Calculated properties

free-standing rutile (P42/mnm) TiO2(001) slab with 10 cation layers, 2×2 supercell, on each face 2 × (3 O → 2 N) per 84 Å² | PBEsol on r²SCAN+rVV10 geometries (remark: not checked against measurements; these methods wrongly put other TiO2 phases below rutile) | relative energy with respect to bulk rutile (P42/mnm) and isolated NH3 and H2O molecules at 0 K: 780.3 meV per cation
mono-F-terminated Si(100)-(2×1) (one F bonded to each dimer atom), etch step (*Si)SiF3 + Br(g) → *Si• + SiBrF3(g) (Br• breaking the last Si-Si back bond; once the site has reacted with 2 F2), 1.18 nm² supercell | r²SCAN+rVV10 | ZPE correction to Ea (from the adsorbed state): -0.02 eV
SiO2 (amorphous, 4.1 surface F per nm²), Mo atom (in C8H24MoN4; bonded to 4 N, and to 2 O of the surface) of reacted Mo(NMe2)4 (inserted into a surface Si-O bond), at a coverage of 0.69/nm² | HSE06 ΔSCF on r²SCAN+rVV10 geometries (remark: not checked against measurements; one small patch, and a learned potential made the glass; the surface is metastable, as it has a lower form; other products may be lower; less sure for a transition metal in a compound) | core-level Mo 3d5/2 binding-energy shift (relative to Mo bonded to 4 N in gaseous Mo(NMe2)4): 0.64 eV
As-for-Si substitution at an undercoordinated Si site (three Si–N back bonds, one dangling bond) near the interface in SiO2-capped Si3N4, d_int = 6.8 Å (in a-Si3N4, from interface #1) | DFT-HSE06 (remark: one site in one model) | spin-only total magnetic moment of the supercell, charge state +1: 1 μB | d(As–N), shortest bond of the As atom, q = +1: 1.793 angstrom | IAO atomic charge of As for the defect in charge state +1: 1.27 e | maximum on-site spin moment from Hirshfeld partitioning, on As, charge state +1: 0.37 μB
CoTi (Pm-3m, no. 221), C interstitial (C_i), p(CH4) = p(H2) = 1 bar, assuming no compound formation | r²SCAN+rVV10 on rescaled r²SCAN geometries (remark: not checked against measurements; run without spin, though r2SCAN and PBEsol would make the crystal ferromagnetic; beyond the dilute limit, so only a formal value) | log₁₀ ceq (dissolved C atoms per host atom, T = 100 °C): 9.8 | log₁₀ ceq (dissolved C atoms per host atom, T = 400 °C): 7.8 | log₁₀ ceq (dissolved C atoms per host atom, T = 800 °C): 7.1
free-standing (112) slab of tetragonal (P42/nmc) Hf0.5Zr0.5O2 with 8 cation layers, indexing cell 3.6 × 3.6 × 5.2 Å, alternate-plane Hf/Zr order, substitution per face: 1 × (2 Cl for one O) per 37 Å² | one-shot HSE06 on r²SCAN+rVV10 orbitals and geometries (remark: not checked against measurements; it may have no barrier to the lower form; only metastable; the k-mesh can miss a band edge) | ionization energy of the surface with the higher vacuum level: 9.01 eV | surface ionization potential on the side where the vacuum level lies lower: 8.91 eV | E_vac − E_CBM at the surface with the higher vacuum level: 3.90 eV | electron affinity of the surface with the lower vacuum level: 3.79 eV
the aqueous cleavage of the Si-N bond of Si(OH)3-N(CH3)SiH3 (a cluster model of SiCN) by HF2⁻, 3 further explicit waters, etchant at 1 mol/L, associative path | r²SCAN-D4/SMD//B3LYP-D4 (remark: this method missed its lab check; the change with temperature is unreliable; ωB97M-V's Si-N barriers are far below those from measured etch rates) | base-10 logarithm of the per-bond Eyring rate in s⁻¹ at 80 °C and an etchant concentration of 1 mol L⁻¹: 4.8
zinc-blende ZnS(110), with one H2S for each top Zn, a third of them split into SH and H, band of the less bonded S-H stretch of hydrogen-bonded SH2 bonded to Zn (one mode per cell) at the reacting site before the step S-H* + SiMe3(NMe2) → S-SiMe3* + HNMe2, 1.2 nm² cell | r²SCAN+rVV10 (remark: not checked against measurements) | IR band intensity per simulation cell (electric field along the surface normal): 0.3 km/mol
RuAl(110) slab with Al/Ru termination and a CN adsorbate layer, supercell area of 1.01 nm² | r²SCAN+rVV10//rev-vdW-DF2 (remark: not checked against measurements; lies above a mixture of thinner and denser layers in rev-vdW-DF2; the slab's lower magnetic state isn't used) | E_f/adsorbate (mean) at 8.9 per nm², gas references CH4, NH3 and H2: 2.40 eV
β-trisilicon tetranitride (P6_3/m, no. 176), Si–Al defect pair (Si_N–Al_Si), on N bonded to 3 Si at 1.73 Å on average, magnetization 1 μB per cell at charge +1 and 0 μB per cell at charge 0 | HISS (remark: one charge is never the lowest (negative U); the pair isn't bound at some charges; such values missed their lab check) | emission FWHM at 0 K for electron capture in charge state +1: 0.63 eV | full width at half maximum of the emission band at 0 K for hole capture at charge 0: 0.57 eV
non-crystalline In–Ga–Zn oxide with [In]:[Ga]:[Zn] = 4:1:1, O atom (bonded to 3 In; 2.91 Å from the defect) at an O vacancy holding one H (charge +1; as H on metal; the missing O was bonded to 4 In; nearest metals In at 2.1 Å, In at 2.2 Å, In at 2.3 Å, In at 2.8 Å and In at 3.8 Å) | DFT-r2SCAN (remark: not checked against measurements; a learned potential made the glass; without the cell's charged background, about 0.2 eV higher per unit of positive charge; with the core hole its sign may differ) | O 1s XPS binding energy shift (initial-state approximation) referenced to the mean of all O sites in the defect-free film: -0.08 eV | change in the atom's initial-state O 1s binding energy on introducing the defect: 0.20 eV
reaction Rh(acac)(CO)2(g) + 2 O3(g) → Rh(s) + 3 CO2(g) + 4 CO(g) + 7/2 H2(g), acac: acetylacetonate | rev-vdW-DF2 (remark: this method missed its lab check, putting depositions too far uphill) | ΔE_elec of reaction: -9.95 eV | free energy change of the reaction at 200 °C, 1 bar of each gas: -15.59 eV | free energy change of the reaction at 300 °C, 1 bar of each gas: -16.60 eV | free energy change of the reaction at 400 °C, 1 bar of each gas: -17.60 eV
amorphous In3GaZn2O8 with an amorphous Al2O3 overlayer, O atom (bonded to 1 H at 1.01 Å, 1 Zn at 2.02 Å and 2 In at 2.12 to 2.41 Å; bonded to the added H; 6.6 Å into the amorphous In3GaZn2O8 from the other interface) at Sn on In's site with added H (charge +2; 7.1 Å into the amorphous In3GaZn2O8 from the interface) in a stack | PBEsol ΔSCF on HSE06 geometries (remark: atoms' shifts narrowly missed their lab check; one small model of the interface) | O 1s core-electron binding energy shift (ΔCEBE), zeroed at the interior average of the amorphous In3GaZn2O8 film without the defect: 1.72 eV | oxygen 1s chemical shift excluding final-state screening, referred to the average photoemission line inside the amorphous In3GaZn2O8 film without the defect: 1.19 eV | O 1s CLS, screening part (ref. mean line inside defect-free a-In3GaZn2O8): 0.53 eV
amorphous GeSe2, reaction Se-Se + H2 → Se-H + H-Se of one molecule with one Se-Se bond, at one 2.31 Å bond picked for a low transition state and for a low product, with the attacked Se bonded to 1 Se and 1 Ge, and the leaving Se to 1 Se and 1 Ge at an angle of 100° to the bond | r²SCAN+rVV10 (remark: not checked against measurements; a learned potential made the glass) | insertion energy of the intact molecule from the gas phase to a site beside the bond in the empty glass: -0.10 eV
fluorinated (-111) surface of monoclinic HfO2 with 18.3 F atoms per nm², surface F atom (bonded to 2 Hf; 3.1 Å below the adsorbate-free surface's top heavy atom) beside intact adsorbed AlCl3, at a coverage of 0.76/nm² | PBEsol ΔSCF on r²SCAN+rVV10 geometries (remark: its lab check passed, but had no case like this; the surface is metastable, as it has a lower form; a bond of the surface opens) | F 1s BE (vs. E_vac of the adsorbate-free surface, one-point calibration to experiment): 693.07 eV
wurtzite zinc(II) oxide, Mo replacing Zn (Mo_Zn), charge +2, spin 1, about C3v symmetry, nucleus: O with 4 Zn at 1.92 to 1.99 Å, 4.35 Å from the atom with the most spin, mean of 6 alike | DFT-HSE06 | ¹⁷O A_iso: -0.96 MHz | electron–nuclear dipolar coupling constant T for ¹⁷O (A∥ = A_iso + 2T): -0.25 MHz | electric quadrupole interaction constant eQV_zz/h of O-17: -0.57 MHz | quadrupolar asymmetry parameter ηQ: 0.22 | Voronoi spin population of the atom: 0.002 electrons | p contribution to the site's PAW-sphere spin magnetisation: 0.001 electrons